LaScPt2Zn (space group I-4m2, No. 119), (100) face, 8.1 Å film / HSE / electronic DOS in a window of about ±0.2 eV centered on the Fermi energy: 0.521 states/eV per atom
W2MoSiC4 (space group P3m1, No. 156), neutral carbon vacancy defect (next to 1 Mo and 3 Si), 32-atom cell, from the pure elements / GGA-PBEsol / ΔEf: 1.61 eV
MoRu2, (0001) thin film, about 13 Å thick, with Co for the outermost Ru / HSE12s / electronic DOS in a window of about ±0.2 eV centered on the Fermi energy: 0.575 states/eV per atom / spin polarisation in the vicinity of the Fermi level: 8.47 % / largest atomic spin magnetic moment: 2.472 μB
Fe3PtPdNi3 (space group P4mm, No. 99), substitutional copper on the palladium site, 1 in 4 / HISS (remark: doubtful: the run may have ended in a false, metastable or unconverged electronic or spin state) / electronic DOS in a window of about ±0.4 eV centered on the Fermi energy: 0.256 states/eV per atom / spin polarisation in the vicinity of the Fermi level: -42.57 % / net magnetic moment of the simulation cell (spin only): 51.86 μB / largest atomic spin magnetic moment: 3.429 μB
MgCdHg6Se8 (space group Amm2, No. 38), neutral cadmium-on-mercury antisite defect (site 3 of 3), 32-atom cell / r²SCAN / mean outward NN displacement Δr around the defect: -0.018 Å / largest host-atom relaxation distance: 0.020 Å
Zr2Rh3Si (space group R-3m), In substituting for Si, 1 in 4 / r²SCAN / lattice parameter a: 5.350 Å / c lattice constant: 11.85 Å / ⟨d⟩ from the doped site to its 6 NNs: 2.647 Å / relative variation of the volume per atom: 2.766 %
Cr2Fe (space group Fmmm, No. 69), (001) face, 11.9 Å film / GGA-PBEsol / net magnetization: 0.67 μB per atom
Hf2NbCN2 (space group I4mm, No. 107), (110) face, 4.5 Å film / r²SCAN / E_surf: 1.66 J/m²
SrMg2N2 (space group P4mm, No. 99), neutral strontium vacancy defect, 30-atom cell, from the pure elements / PBEsol+D3 (remark: doubtful: it includes the strain energy of another functional's geometry) / ΔEf: 4.74 eV
LaY2Sc2, (101) thin film, about 12 Å thick (on the ordered crystal's own axes), with Zr for the outermost Sc / HSE / electronic DOS in a window of about ±0.2 eV centered on the Fermi energy: 0.967 states/eV per atom
Fr3K2AgSb2 (space group R-3m, No. 166), neutral potassium vacancy defect, 32-atom cell / GGA-PBEsol (remark: doubtful) / net magnetic moment of the simulation cell (spin only): 0.235 μB / largest atomic spin magnetic moment: 0.016 μB
MoPAs (space group C2/m, No. 12), neutral molybdenum-on-arsenic antisite defect, 36-atom cell / GGA-PBEsol / electronic DOS in a window of about ±0.4 eV centered on the Fermi energy: 0.406 states/eV per atom
Zr2Ta2MoC5 (space group Cm, No. 8), substitutional boron on the carbon site (next to 6 Ta), 1 in 15 / PBEsol+DMFT / maximum long-time d-shell magnetic moment in the paramagnetic phase: 0.121 μB / maximum short-time (τ = 0) d-shell moment: 1.746 μB
IrF4 (space group Fdd2), (010) surface, 11.9 Å film / GGA-PBEsol / electron affinity (EA): 7.26 eV
Ba2CdB2O6 (space group C2/m) / HSE / atomic volume: 13.7 Å³ per atom
Ti3Rh6Sn2Ge (space group Immm) / HSE12 / calculated band gap: 0.00 eV
vysotskite (palladium sulfide) (space group P42/m, No. 84) / r2SCAN0 / calculated largest energy gap near the Fermi level: 1.646 eV / calculated occupied-unoccupied gap: 1.646 eV [observed: band gap = 1.6 eV (approximate, n-type)]
Hf4Zr3Ti (space group Pmn21, No. 31), substitutional tungsten on the zirconium site (site 1 of 2), 1 in 12 / HSE / substitutional energy: 1.40 eV
MgCd2Zn2Se5 (space group R3m, No. 160), (11-20) face, 8.3 Å film / BLYP / electron affinity (EA): 3.71 eV
Ag4CdGe2S7 (space group Cc), Ca substituting for Ag (site 4 of 4), 1 in 8 / r²SCAN / substitutional energy: -2.75 eV
PbSnS2 (space group P21/c, No. 14), 2D sheet, 3 layers / HISS / ionization energy: 4.86 eV
Ta4W3Mo4 (space group C2/m, No. 12), neutral tungsten vacancy defect (next to 4 Mo, 2 Ta and 2 W), 44-atom cell / HSE / electronic DOS in a window of about ±0.4 eV centered on the Fermi energy: 0.515 states/eV per atom
Cs2PbCl6 (cesium hexachloroplumbate(IV)) (space group P-3, No. 147), neutral cesium vacancy defect, 27-atom cell, from the pure elements / MACE-MPA-0 (machine-learned potential) / ΔEf: 4.53 eV
InGa2P2Sb (space group Imm2, No. 44), (010) face, 8.2 Å film / HLE16 / ionization energy: 5.59 eV
InGa4As3Sb2 (space group R3m, No. 160), substitutional lead on the gallium site (next to 3 As and 1 Sb), 1 in 12 / mTASK / electronic DOS in a window of about ±0.4 eV centered on the Fermi energy: 0.090 states/eV per atom
Cu2Te (copper(I) telluride) (space group Cmcm, No. 63) / r2SCAN+rVV10 / calculated band gap: 0.00 eV [observed: Cu2Te (phase not stated): optical gap = 1.04 eV (approximate, optical)]
ZrS2 (zirconium disulfide) (space group P21/m, No. 11), (100) face, 19.2 Å film / HISS (remark: doubtful: it includes the strain energy of another functional's geometry) / E_surf: 0.22 J/m²
Co2AgAl3 (space group P4/mmm, No. 123) / AM05 / atomic volume: 12.8 Å³ per atom
wurtzite gallium arsenide (space group P63mc, No. 186), substitutional chlorine on the arsenic site, 1 in 24 / HSE / calculated largest energy gap near the Fermi level: 1.133 eV / calculated occupied-unoccupied gap: 0.000 eV [observed: undoped GaAs (F-43m): band gap = 1.42 eV (298 K, direct)]
IrCo5 (space group P-62m, No. 189), (10-10) face, 11.3 Å film / GGA-PBEsol / work function φ: 4.54 eV
GdTlTe2 (space group R-3m), (11-20) surface, 8.8 Å film / r²SCAN / ionization energy: 4.81 eV
Na3AuO2 (space group P42/mnm, No. 136), substitutional manganese on the gold site, 1 in 8 / r2SCAN+rVV10 / net magnetic moment of the simulation cell (spin only): 4 μB / largest atomic spin magnetic moment: 3.471 μB